When Rb2CeAc2O6 (C2/m) is calculated with r²SCAN shifted to the HSE06 gap, the refractive index at long wavelengths is 1.79, the electronic permittivity is 3.21, the refractive index at 589 nm is 1.82, the birefringence at long wavelengths is 0.121, the birefringence at 589 nm is 0.134 and the Abbe number is 32. When Ge1 Mg1 P1 (R-3m) is calculated with r²SCAN, the mean Bader basin volume (Mg) is 6.7 Å³, the mean Bader basin volume (Ge) is 23.0 Å³ and the mean Bader basin volume (P) is 37.9 Å³.